underdense amorphous InGaZnO₄ of density 4.75 g/cm³, O atom (bonded to 1 In, 1 Ga and 1 Zn; to 2 In, 1 Ga and 1 Zn without the defect; 3.72 Å from the defect) at an O vacancy (charge +2; the missing O was bonded to 1 In and 2 Ga; nearest metals Ga at 1.9 Å, Ga at 2.0 Å, In at 2.4 Å, Ga at 3.3 Å and Ga at 3.5 Å) / HSE06 on r2SCAN geometries (remark: such values missed their lab check; a learned potential made the glass) / ¹⁷O quadrupole coupling constant (C_Q): 4.36 MHz